At the HSE12s level, a freestanding sheet of GeSb₂Se₄ (remark: doubtful) shows an ionization energy of 5.07 eV.
According to HSE06@PBE, a sheet of Sb4S3Se3 (+4% biaxial strain in its plane) (remark: doubtful) has an ionization energy of 6.09 eV.
At the HSE06 level, a freestanding sheet of InSiTe₃ (in-plane ε_xx = ε_yy = -3%) shows an ionization energy of 5.44 eV.
At the SCAN level, a sheet of WMoO6 (+2% biaxial strain in its plane) (remark: doubtful) shows an ionization energy of 9.24 eV.
At the LDA level, a freestanding sheet of InB₃N₂P₂ (remark: doubtful) shows an ionization energy of 5.06 eV.
At the r²SCAN level, a freestanding sheet of Bi₂O₂ClBr (in-plane ε_xx = ε_yy = -2%) shows an ionization energy of 7.50 eV.
At the LDA level, a sheet of SnGeS2Se2 shows an ionization energy of 6.22 eV.
At the HSE06 level, a sheet of YI3 (on the lattice of NpI3) shows an ionization energy of 6.38 eV.
At the r²SCAN level, a sheet of Ge2Bi2Se5 (+1% biaxial strain in its plane) shows an ionization energy of 5.69 eV.
According to MS0, a sheet of Ge2SeTe (remark: doubtful: the cell isn't fully relaxed) has an ionization energy of 4.30 eV.
At the HSE06@PBE level, a freestanding sheet of GeSb₂Te₄ (GST124) (+2% uniaxial strain along the shortest lattice vector) (remark: doubtful) shows an ionization energy of 5.23 eV.
At the PBEsol level, a freestanding sheet of HfSn₂Se₆ (at the lattice parameters of HfSn₂S₆) shows an ionization energy of 5.43 eV.
At the r²SCAN level, a freestanding sheet of ordered Hf₀.₇₅Ti₀.₂₅S₂ shows an ionization energy of 6.59 eV.
At the HSE06+D3(BJ) level, a freestanding sheet of Ga₄TeSeS₂ (-1.5% uniaxial strain along the shortest lattice vector) (remark: doubtful) shows an ionization energy of 5.82 eV.
At the HSE06@PBE level, a freestanding sheet of InS (indium monosulfide) shows an ionization energy of 6.85 eV.
According to rVV10, a freestanding sheet of AuF (gold(I) fluoride) (at the lattice parameters of TlF) has an ionization energy of 7.04 eV.
According to r²SCAN, a sheet of CdI2 has an ionization energy of 6.69 eV.
At the HSE06@PBE level, a freestanding sheet of MoSSe (remark: doubtful) shows an ionization energy of 6.15 eV.
At the PBEsol level, a freestanding sheet of InCl₃ (indium(III) chloride) (at the lattice parameters of InBr₃) shows an ionization energy of 8.24 eV.
At the PBEsol level, a freestanding sheet of GeBiSbS₄ shows an ionization energy of 5.61 eV.
According to SCAN, a freestanding sheet of GeBiSbTe₄ (remark: doubtful) has an ionization energy of 5.27 eV.
At the PBEsol level, a freestanding sheet of B₂NSb (in-plane ε_xx = ε_yy = +1.5%) shows an ionization energy of 4.56 eV.
According to PBEsol, a freestanding sheet of ordered SnS₀.₅Se₁.₅ (remark: doubtful) has an ionization energy of 6.11 eV.
According to r²SCAN, a freestanding sheet of PbI₂ (lead iodide) (in-plane ε_xx = ε_yy = +1%) has an ionization energy of 6.75 eV.
At the HSE06@PBE level, a sheet of Sn2SSe shows an ionization energy of 4.46 eV.
According to AM05, a freestanding sheet of AgF (silver fluoride) (in-plane ε_xx = ε_yy = +2%) has an ionization energy of 5.76 eV.
At the r²SCAN level, a freestanding sheet of Sb₂Te₃ (antimony telluride) shows an ionization energy of 4.98 eV.
At the PBEsol level, a sheet of Sn3TeSeS4 (remark: doubtful) shows an ionization energy of 6.00 eV.
According to HSE06, a freestanding sheet of ordered GeS₁.₅Se₀.₅ (at the lattice parameters of Sn₂S₃Se) has an ionization energy of 7.09 eV.
According to PBEsol, a sheet of WCrO6 (on the lattice of WMoO6) (remark: doubtful) has an ionization energy of 8.93 eV.
At the r²SCAN level, a sheet of GaB3N2P2 (remark: doubtful) shows an ionization energy of 5.31 eV.
According to HSE06, a freestanding sheet of ordered SnSe₀.₇₅Te₀.₂₅ has an ionization energy of 4.61 eV.